First-principles data

Task: estimate the PBEsol + Landauer transport result for interstitial O solute at the Σ33 (-2 -13 5)/(-3 -3 2) asymmetric grain boundary of bcc Mo, θ = 33.6° (site ranked 1 of 90 from the most stable by a learned potential, 0.72 solute atoms per nm²) (remark: the same calculation in r2SCAN missed its lab check on pure metals' clean boundaries).
Answer: specific resistance added to the clean boundary's 0.037 fΩ m², specific resistance 0.850 fΩ m², mean electron reflection probability (incident from the (-2 -13 5) grain) 52.0 %, mean electron reflection probability (incident from the (-3 -3 2) grain) 51.2 % and Landauer conductance per area 0.6073 ×10¹⁵ S/m²

Q: What does PBEsol + Landauer transport give for the P-decorated (10-13)[1-210] symmetric tilt grain boundary in hcp Ru (substituting for Ru, 2.25 solute atoms per nm²) (remark: the same calculation in r2SCAN missed its lab check on pure metals' clean boundaries; may not be converged)?
A: The specific resistance added to the clean boundary's is 0.137 fΩ m², the specific resistance is 0.458 fΩ m², the mean electron reflection probability is 44.4 % and the Landauer conductance per area is 0.9710 ×10¹⁵ S/m².